rev-vdW-DF2 predicts that the reaction Ni(EtCp)* + H* → Ni* + EtCpH* on Ni/Si-terminated NiSi(111) (EtCpH: 1-ethylcyclopentadiene) (remark: this method puts whole depositions too far uphill) has a reaction energy (each species adsorbed separately) of 0.18 eV.

r2SCAN+rVV10 gives the reaction Ru(dmpd)* + H2 → RuH* + Hdmpd on amorphous SiO2 with 4.1 OH per nm², carrying the product of O-H* + Ru(dmpd)2 → O-Ru(dmpd)* + Hdmpd (1.45 nm² surface unit cell) (remark: not checked against measurements; one patch of a glass that a learned potential made; the precursor's own reaction is doubtful; the slab has a lower form) a reaction energy (from the separated reactants to the adsorbed products) of -0.39 eV, a reaction energy (from the separated reactants to the separated products) of 2.47 eV and a desorption energy of the gaseous product of 2.86 eV.

rev-vdW-DF2 gives *CH₂C(O)CHC(CH₂)O → *CH₂C(O)CHC(CH)O + *H over Mo(321) (remark: not checked against measurements) a reaction energy (each species adsorbed separately) of -0.73 eV.

optB88-vdW//r2SCAN+rVV10 gives the reaction Ru(dmpd)2 → C14H21Ru* + H* (by C-H scission; Ru(dmpd)2 = bis(2,4-dimethylpentadienyl)ruthenium) at a full inhibitor layer of acetic acid (bound by AcOH → C2H3O2* + ½ H2; 7.6 per nm²), less one molecule per cell, on bare Ru(0001) (1.57 nm² cell) (remark: not checked against measurements; a product has no bond to the surface, and might desorb) a reaction energy (from the separated reactants to the adsorbed products) of 0.43 eV.

RPBE//r2SCAN+rVV10 gives the etch step ClF3(g) → ClF (near the surface, with no covalent bond to it) + F (on 1 Hf and 1 O) + F (on 2 Hf) (ClF3 breaking its Cl-F bond) on bare monoclinic HfO2(001) (1.06 nm² cell) (remark: not checked against measurements; the surface is metastable, as it has a lower form) a reaction energy (from the separated reactants to the product) of -1.40 eV.

r2SCAN+rVV10//rev-vdW-DF2 gives the surface reaction H₂* + O* → OH* + H* on the Si-terminated Mo₃Si(110) surface (remark: not checked against measurements) a reaction energy (each species adsorbed separately) of 0.08 eV.

rev-vdW-DF2 gives the reaction AlCpCl* → AlCl* + (Cp)* on Al/Rh-terminated RhAl(110) (remark: this method puts whole depositions too far uphill) a reaction energy (each species adsorbed separately) of 0.06 eV.

optB88-vdW//rev-vdW-DF2 predicts that the reaction Ti(N(CH3)2)2* → Ti(N(CH3)2)* + N(CH3)2* on Al-terminated γ-TiAl(110) (remark: this method puts whole depositions too far uphill) has a reaction energy (each species adsorbed separately) of 0.72 eV.

RPBE//rev-vdW-DF2 gives the reaction Ni(iPr-amd)* → Ni(CH3CH(CH3)NC(CH3)NC(CH3)CH3)* + H* on Al/Ni-terminated NiAl(110) (iPr-amd: N,N'-diisopropylacetamidinate) (remark: this method puts whole depositions too far uphill) a reaction energy (each species adsorbed separately) of 1.10 eV.

r2SCAN+rVV10//rev-vdW-DF2 predicts that the reaction Cu(hfac)(vtms)* + H* → Cu(vtms)* + Hhfac* on Al-terminated θ-CuAl2(001) (Hhfac: hexafluoroacetylacetone (enol), hfac: hexafluoroacetylacetonate, vtms: vinyltrimethylsilane, SiC5H12) (remark: this method puts whole depositions too far uphill) has a reaction energy (each species adsorbed separately) of -0.58 eV.

rev-vdW-DF2 on r2SCAN+rVV10 geometries predicts that the reaction Y-O + H2O → Y-OH + H-O of one molecule with one Y-O bond in amorphous Y2Si2O7 (at one 2.37 Å bond picked as typical, with the attacked Y bonded to 7 O, and the leaving O to 1 Si and 2 Y at angles of 87° and 129° to the bond) (remark: the same calculation in r2SCAN+rVV10 missed its lab check on reaction energies; a learned potential made the glass; other bonds change too; the search is unsure in glasses with a metal; the attacked bond doesn't fully break) has a reaction energy (from the free gas and the empty glass, negative if favourable) of 0.15 eV.

rev-vdW-DF2//r2SCAN+rVV10 predicts that the reaction 2 Bi (top layer) → Bi2(g) + a dimer vacancy (desorption of a group V dimer) at the two atoms of one dimer (bare Bi and bare Bi) on clean Si(001)-2×1, strained by +3.0% in its plane, with its top layer of Bi (surface cell area 2.51 nm²) (remark: not checked against measurements; for the first to leave a perfect terrace; its electronic state is in doubt) has a reaction energy (to the separated products) of 4.26 eV.

rev-vdW-DF2 predicts that the reaction SiH2SiH2* → 2 SiH2* on Mo/Si-terminated tetragonal MoSi2(110) (remark: not checked against measurements) has a reaction energy (each species adsorbed separately) of -0.23 eV.

r2SCAN+rVV10//rev-vdW-DF2 gives the elementary step *RhI → *Rh + *I on Rh(111) (remark: this method puts whole depositions too far uphill; the slab's lower magnetic state isn't used) a reaction energy (each species adsorbed separately) of 0.03 eV.

rev-vdW-DF2 predicts that the surface reaction SiH₂CH₃* → CH₃* + SiH₂* on the Si termination of HfSi(210) indexed with b < c < a (remark: not checked against measurements) has a reaction energy (each species adsorbed separately) of 0.64 eV.

RPBE//r2SCAN+rVV10 predicts that the etch step (*Ge)3GeCl + Cl2(g) → (*Ge)2GeCl2 + *GeCl (Cl2 breaking the Ge-Ge back bond) on Ge(111) with one Cl bonded to every outermost Ge atom (surface unit cell of 1.25 nm²) (remark: not checked against measurements; a ligand bridges two atoms, which the equation doesn't show; other bonds change too) has a reaction energy (from the separated reactants to the product) of 1.95 eV.